Simulation summary

We ran r²SCAN on r²SCAN+rVV10 geometries on a surface Hf atom (bonded to 6 O, and to Cl of the adsorbate; 1.9 Å below the adsorbate-free surface's top heavy atom; one of 2 alike) beside intact adsorbed SnCl4 on hydroxylated monoclinic HfO2(-111), with 2.3 terminal OH and 2.3 bridging OH per nm² (coverage 0.76 per nm²) (remark: a bond of the surface opens) and found that its atoms-in-molecules (AIM) charge on Hf in the ground state is 2.63 e, its QTAIM charge of Hf in the presence of the core hole, including the hole's charge is 2.76 e and its range of initial-state Hf 4f7/2 core-level shifts among like atoms (max − min) is 0.22 eV.